First-principles data

Within r2SCAN+SOC, InGaSbN [P4/nmm] is found to have a near-Fermi-level density of states (DOS, window half-width ≈ 0.2 eV) of 0.223 states/eV per atom.
TiReSn2S8 [C2/m] was studied in r2SCAN+D3(BJ), where its near-Fermi-level density of states (DOS, window half-width ≈ 0.4 eV) equals 0.475 states/eV per atom.
Within HSEsol, titanium trialuminide [Fmmm] is found to have a near-Fermi-level density of states (DOS, window half-width ≈ 0.4 eV) of 0.337 states/eV per atom.
Within DFT (r2SCAN), LaZnAl₃ [I-4m2] is found to have a computed energy band gap of 0.00 eV.
Within PBEsol+U, AgZnSbO₄ [I-4] is found to have a cell volume per atom of 16.0 Å³/atom.
Within MS2, Nb4N2SnS [P-6m2] is found to have a cell volume per atom of 14.7 Å³/atom.
Within DFT (r2SCAN), tetragonal SnTiO₃ [P4mm] is found to have an elastic tensor component C44 of 25.54 GPa, a highest Γ-point phonon frequency of the simulation cell of 859.0 cm⁻¹, an isotropic Poisson ratio (VRH) of 0.282, a longitudinal acoustic velocity (polycrystalline average) of 4.899 km s⁻¹, a polycrystalline transverse sound velocity of 2.700 km s⁻¹ and a ΘD (elastic) of 378.9 K.
SrAg₅ [P6/mmm] (under biaxial strain of +3% in the (11-20) plane) was studied in DFT-PBEsol, where its lowest zone-centre optic mode frequency (negative when imaginary) equals 42.95 cm⁻¹.
Within r2SCAN+rVV10, Sr₃Fe₂PbO₉ [P-3m1] is found to have a magnetization M of 0.53 μB/atom.
GaAl2B2N5 [Cm] (+5.4% shear strain between [001] and [010]) was studied in DFT (r2SCAN), where its lowest zone-centre optic mode frequency (negative when imaginary) equals 179.5 cm⁻¹.
Within DFT-PBEsol, LiLa₂NbO₆ [P2₁/c] (+3% shear, axes [001] and [010]) is found to have a lowest zone-centre optic mode frequency (negative when imaginary) of 67.87 cm⁻¹.
TiHfSb [I4mm] was studied in MACE-MPA-0 (machine-learned potential), where its elastic tensor component C44 equals 82.76 GPa, its isotropic Poisson ratio (VRH) equals 0.280, its longitudinal acoustic velocity (polycrystalline average) equals 4.801 km s⁻¹, its polycrystalline transverse sound velocity equals 2.652 km s⁻¹ and its ΘD (elastic) equals 325.7 K.